Computed values

r2SCAN meta-GGA run on BaCu2As2 [#139] finished: density of states within about 0.4 eV of the Fermi energy = 0.451 states/eV per atom
DFT (PBE) run on CoPtGeSi [#6] finished: density of states within about 0.4 eV of the Fermi energy = 0.317 states/eV per atom
DFT (PBE) run on YRu3Al2 [P6/mmm], Bi replacing Al, 1 of 12 replaced (remark: doubtful: the average over energy may be far from the value at the Fermi level itself, and can even change the other way) finished: density of states within about 0.4 eV of the Fermi energy = 1.106 states/eV per atom
DFT (PBE) run on Ag3Au2Bi [R32] finished: density of states within about 0.4 eV of the Fermi energy = 0.310 states/eV per atom, alloy formation enthalpy from the R32 parent compounds Au5Bi and Ag5Bi = -25.81 meV per atom
r2SCAN meta-GGA run on NbSiP [P4/nmm], neutral P vacancy, 24-atom cell finished: density of states within about 0.4 eV of the Fermi energy = 0.248 states/eV per atom
optB86b-vdW run on Si4Ge3Sn [#156], bismuth at the tin position (Bi_Sn), sublattice concentration 1/4 finished: density of states within about 0.4 eV of the Fermi energy = 0.164 states/eV per atom
DFT (PBE) run on TaNb3C4 [#187], neutral niobium monovacancy (V_Nb) (site 1 of 2), calculated in a cell of 32 atoms (remark: doubtful: the average over energy may be far from the value at the Fermi level itself, and can even change the other way) finished: density of states within about 0.4 eV of the Fermi energy = 0.353 states/eV per atom
DFT (PBE) run on SrZn5 [P6/mmm] finished: density of states within about 0.4 eV of the Fermi energy = 0.357 states/eV per atom